First-principles data

Within DFT-r2SCAN, monoclinic copper germanium sulfide is found to have an electron density of states mass of 0.14 m_e, an effective density of conduction states at 300 K of 1.4e+18 per cm³, a distance to the next conduction band of 0.61 eV, a hole mass of 0.67 m_e, a hole density of states mass of 1.6 m_e and an effective density of valence states at 300 K of 5e+19 per cm³.
Within r²SCAN+U+rVV10, NH4FeCl4 (I41/a) is found to have an electron density of states mass of 18 m_e, an effective density of conduction states at 300 K of 2e+21 per cm³, a distance to the next conduction band of its spin of 0.00 eV, a hole mass of 7.4 m_e, a hole density of states mass of 5.8 m_e and an effective density of valence states at 300 K of 3.5e+20 per cm³.
Ag3SbCl2F6 (C2/m) was studied in DFT-r2SCAN, where its electron density of states mass equals 0.54 m_e, its effective density of conduction states at 300 K equals 9.8e+18 per cm³, its distance to the next conduction band equals 2.42 eV, its hole mass equals 1.9 m_e, its hole density of states mass equals 2.2 m_e and its effective density of valence states at 300 K equals 8.4e+19 per cm³.
C15H15FN4O4 (P-1) was studied in r²SCAN+rVV10, where its electron density of states mass equals 2.8 m_e, its effective density of conduction states at 300 K equals 1.2e+20 per cm³, its distance to the next conduction band equals 0.16 eV, its hole mass equals 22 m_e, its hole density of states mass equals 11 m_e and its effective density of valence states at 300 K equals 8.7e+20 per cm³.
double perovskite ErMoO6Sr2 was studied in r²SCAN+U, where its electron density of states mass equals 1.0 m_e, its effective density of conduction states at 300 K equals 2.6e+19 per cm³, its distance to the next conduction band of its spin equals 0.00 eV, its distance to the conduction bottom of the other spin equals 0.54 eV, its hole mass equals 3.9 m_e and its hole density of states mass equals 3.3 m_e.
Ca5BC4Cl3 (Cmcm) was studied in DFT-r2SCAN, where its electron density of states mass equals 2.1 m_e, its effective density of conduction states at 300 K equals 7.7e+19 per cm³, its distance to the next conduction band equals 0.34 eV, its hole mass equals 2.4 m_e, its hole density of states mass equals 6.3 m_e and its effective density of valence states at 300 K equals 4e+20 per cm³.
PrHf3F15 (R3m) was studied in DFT-r2SCAN, where its electron density of states mass equals 26 m_e, its effective density of conduction states at 300 K equals 3.3e+21 per cm³, its distance to the next conduction band equals 0.00 eV, its hole mass equals 24 m_e, its hole density of states mass equals 16 m_e and its effective density of valence states at 300 K equals 1.6e+21 per cm³.
Within r²SCAN+rVV10, PmGdO2I2 (P4mm) is found to have an electron density of states mass of 18 m_e, an effective density of conduction states at 300 K of 2e+21 per cm³, a distance to the next conduction band of its spin of 0.02 eV, a hole mass of 0.86 m_e, a hole density of states mass of 4.6 m_e and an effective density of valence states at 300 K of 2.5e+20 per cm³.
F2Ge2O3 (P-1) was studied in DFT-r2SCAN, where its electron density of states mass equals 0.36 m_e, its effective density of conduction states at 300 K equals 5.3e+18 per cm³, its distance to the next conduction band equals 3.27 eV, its hole mass equals 5.7 m_e, its hole density of states mass equals 11 m_e and its effective density of valence states at 300 K equals 8.6e+20 per cm³.
As2S3 (diarsenic trisulfide) (C2/m) was studied in r²SCAN+rVV10, where its electron density of states mass equals 1.3 m_e, its effective density of conduction states at 300 K equals 3.7e+19 per cm³, its distance to the next conduction band equals 0.05 eV, its hole mass equals 0.70 m_e, its hole density of states mass equals 1.9 m_e and its effective density of valence states at 300 K equals 6.8e+19 per cm³.
Ca2Cl7Tl3 (Cmmm) was studied in r²SCAN+rVV10, where its electron density of states mass equals 1.3 m_e, its effective density of conduction states at 300 K equals 3.9e+19 per cm³, its distance to the next conduction band equals 0.03 eV, its hole mass equals 5.8 m_e, its hole density of states mass equals 12 m_e and its effective density of valence states at 300 K equals 1e+21 per cm³.
Within r²SCAN+rVV10, As2RbS4 (P-1) is found to have an electron density of states mass of 1.7 m_e, an effective density of conduction states at 300 K of 5.6e+19 per cm³, a distance to the next conduction band of 0.12 eV, a hole mass of 1.3 m_e, a hole density of states mass of 1.8 m_e and an effective density of valence states at 300 K of 6e+19 per cm³.
CsScP2Se7 (C2) was studied in r²SCAN+rVV10, where its electron density of states mass equals 0.84 m_e, its effective density of conduction states at 300 K equals 1.9e+19 per cm³, its distance to the next conduction band equals 0.51 eV, its hole mass equals 2.4 m_e, its hole density of states mass equals 3.4 m_e and its effective density of valence states at 300 K equals 1.6e+20 per cm³.
Within DFT-r2SCAN, F6OZn4 (P4_2/nmc) is found to have an electron density of states mass of 0.40 m_e, an effective density of conduction states at 300 K of 6.4e+18 per cm³, a distance to the next conduction band of 3.40 eV, a hole mass of 4.0 m_e, a hole density of states mass of 8.0 m_e and an effective density of valence states at 300 K of 5.7e+20 per cm³.
O6PtSr2Te (C2/m) was studied in DFT-r2SCAN, where its electron density of states mass equals 4.6 m_e, its effective density of conduction states at 300 K equals 2.5e+20 per cm³, its distance to the next conduction band equals 1.49 eV, its hole mass equals 3.1 m_e, its hole density of states mass equals 6.9 m_e and its effective density of valence states at 300 K equals 4.6e+20 per cm³.
Ag5Br6Li (P3m1) was studied in r²SCAN+rVV10, where its electron density of states mass equals 0.35 m_e, its effective density of conduction states at 300 K equals 5.2e+18 per cm³, its distance to the next conduction band equals 0.61 eV, its hole mass equals 1.2 m_e, its hole density of states mass equals 2.2 m_e and its effective density of valence states at 300 K equals 8.1e+19 per cm³.
Within DFT-r2SCAN, YScO2S (P4mm) is found to have an electron density of states mass of 1.5 m_e, an effective density of conduction states at 300 K of 4.4e+19 per cm³, a distance to the next conduction band of 1.52 eV, a hole mass of 1.2 m_e, a hole density of states mass of 3.8 m_e and an effective density of valence states at 300 K of 1.8e+20 per cm³.
Within DFT-r2SCAN, NpO6Rb2Zr (Fm-3m) is found to have an electron density of states mass of 9.9 m_e, an effective density of conduction states at 300 K of 7.8e+20 per cm³, a distance to the next conduction band of its spin of 0.00 eV, a hole density of states mass of 38 m_e, an effective density of valence states at 300 K of 5.8e+21 per cm³ and a distance to the next valence band of its spin of 0.40 eV.
AsCs2Na (P6_3/mmc) was studied in r²SCAN+rVV10, where its electron density of states mass equals 0.19 m_e, its effective density of conduction states at 300 K equals 2.2e+18 per cm³, its distance to the next conduction band equals 1.32 eV, its hole mass equals 4.1 m_e, its hole density of states mass equals 9.8 m_e and its effective density of valence states at 300 K equals 7.7e+20 per cm³.
Within r²SCAN+rVV10, KScSe4 (P4/nbm) is found to have an electron density of states mass of 2.9 m_e, an effective density of conduction states at 300 K of 1.3e+20 per cm³, a distance to the next conduction band of 0.24 eV, a hole mass of 0.44 m_e, a hole density of states mass of 1.1 m_e and an effective density of valence states at 300 K of 2.7e+19 per cm³.
Within r²SCAN+rVV10, Br6InSn2Tl (R3) is found to have an electron density of states mass of 3.2 m_e, an effective density of conduction states at 300 K of 1.4e+20 per cm³, a distance to the next conduction band of 0.03 eV, a hole mass of 2.4 m_e, a hole density of states mass of 3.3 m_e and an effective density of valence states at 300 K of 1.5e+20 per cm³.
Within DFT-r2SCAN, BiVO4 (bismuth orthovanadate) (Pnna) is found to have an electron density of states mass of 6.7 m_e, an effective density of conduction states at 300 K of 4.3e+20 per cm³, a distance to the next conduction band of 0.00 eV, a hole mass of 2.1 m_e, a hole density of states mass of 3.7 m_e and an effective density of valence states at 300 K of 1.8e+20 per cm³.
CrCu2InO4 (P-3m1) was studied in r²SCAN+U, where its electron density of states mass equals 0.35 m_e, its effective density of conduction states at 300 K equals 5.2e+18 per cm³, its distance to the next conduction band of its spin equals 1.92 eV, its distance to the conduction bottom of the other spin equals 0.14 eV, its hole mass equals 2.8 m_e and its hole density of states mass equals 8.8 m_e.
Within DFT-r2SCAN, NaYb(CO3)F2 (Pnma) is found to have an electron density of states mass of 21 m_e, an effective density of conduction states at 300 K of 2.5e+21 per cm³, a distance to the next conduction band of its spin of 0.00 eV, a hole mass of 14 m_e, a hole density of states mass of 14 m_e and an effective density of valence states at 300 K of 1.3e+21 per cm³.
Rb3Se3TeV (R3m) was studied in r²SCAN+rVV10, where its electron density of states mass equals 2.5 m_e, its effective density of conduction states at 300 K equals 1e+20 per cm³, its distance to the next conduction band equals 0.00 eV, its hole mass equals 2.1 m_e, its hole density of states mass equals 2.2 m_e and its effective density of valence states at 300 K equals 8.1e+19 per cm³.
Within r²SCAN+rVV10, LuCl3 (lutetium(III) chloride) (R-3) is found to have an electron density of states mass of 6.1 m_e, an effective density of conduction states at 300 K of 3.8e+20 per cm³, a distance to the next conduction band of 0.05 eV, a hole mass of 1.7 m_e, a hole density of states mass of 2.5 m_e and an effective density of valence states at 300 K of 9.9e+19 per cm³.
Sm3OsO7 (Cmcm) was studied in DFT-r2SCAN, where its electron density of states mass equals 3.6 m_e, its effective density of conduction states at 300 K equals 1.7e+20 per cm³, its distance to the next conduction band of its spin equals 0.00 eV, its hole mass equals 12 m_e, its hole density of states mass equals 15 m_e and its effective density of valence states at 300 K equals 1.4e+21 per cm³.
Within r²SCAN+rVV10, Br6INb3S (P3m1) is found to have an electron density of states mass of 7.4 m_e, an effective density of conduction states at 300 K of 5.1e+20 per cm³, a distance to the next conduction band of 0.67 eV, a hole mass of 6.8 m_e, a hole density of states mass of 13 m_e and an effective density of valence states at 300 K of 1.2e+21 per cm³.
C8H6EuNO8 (P-1) was studied in r²SCAN+rVV10, where its electron density of states mass equals 7.2 m_e, its effective density of conduction states at 300 K equals 4.9e+20 per cm³, its distance to the next conduction band of its spin equals 0.00 eV, its distance to the conduction bottom of the other spin equals 2.67 eV, its hole mass equals 6.9 m_e and its hole density of states mass equals 5.9 m_e.
Within DFT-r2SCAN, KCd2AtO6 (R3) is found to have an electron density of states mass of 0.37 m_e, an effective density of conduction states at 300 K of 5.7e+18 per cm³, a distance to the next conduction band of 3.65 eV, a hole mass of 15 m_e, a hole density of states mass of 19 m_e and an effective density of valence states at 300 K of 2e+21 per cm³.
Within r²SCAN+rVV10, Cl7RbSn2Tl2 (Imm2) is found to have an electron density of states mass of 3.6 m_e, an effective density of conduction states at 300 K of 1.7e+20 per cm³, a distance to the next conduction band of 0.01 eV, a hole mass of 0.64 m_e, a hole density of states mass of 2.2 m_e and an effective density of valence states at 300 K of 8.3e+19 per cm³.
Within DFT-r2SCAN, AcCoIO6 (P312) is found to have an electron density of states mass of 1.3 m_e, an effective density of conduction states at 300 K of 3.9e+19 per cm³, a distance to the next conduction band of its spin of 0.05 eV, a hole density of states mass of 31 m_e, an effective density of valence states at 300 K of 4.3e+21 per cm³ and a distance to the next valence band of its spin of 0.00 eV.